DFT results

When hole carriers in CaFe2O4-type BaLa2O4 is calculated with r2SCAN + SOC (remark: The holes are so heavy that they may hop rather than move in bands, which the calculation assumes), the S (900 K, doping 1e+18 cm⁻³) is 831 μV K⁻¹, the S (900 K, doping 1e+19 cm⁻³) is 632 μV K⁻¹, the S (900 K, doping 1e+20 cm⁻³) is 434 μV K⁻¹ and the S (900 K, doping 1e+21 cm⁻³) is 239 μV K⁻¹.
We ran HSE06 + SOC on hole carriers in TaS5 (P2_1/m, #11) and found that its S (900 K, doping 1e+18 cm⁻³) is -15 μV K⁻¹, its S (900 K, doping 1e+19 cm⁻³) is -15 μV K⁻¹, its S (900 K, doping 1e+20 cm⁻³) is -16 μV K⁻¹ and its S (900 K, doping 1e+21 cm⁻³) is -19 μV K⁻¹.